AlN (aluminum nitride), N_i–Hf_Al, charge +1, spin 1/2, about C1 symmetry, nucleus: Al with 4 N at 1.85 to 1.87 Å, 2.75 Å from the atom with the most spin; PBEsol on HSE06 geometries (remark: the isotropic part lacks core polarization); isotropic ²⁷Al hyperfine coupling a: 59.3 MHz; axial ²⁷Al hyperfine coupling b (A∥ = a + 2b): 7.24 MHz
α-Al2O3 (space group R-3c), Hf on Al's site next to Hf on Al's site, charge 0, spin 1, about Ci symmetry, nucleus: Al with 6 O at 1.84 to 1.99 Å, 3.27 Å from the atom with the most spin, mean of 2 alike; HSE06 (remark: the ground state is unsure; the isotropic part lacks core polarization); isotropic ²⁷Al hyperfine coupling a: 12.9 MHz; axial ²⁷Al hyperfine coupling b (A∥ = a + 2b): 0.49 MHz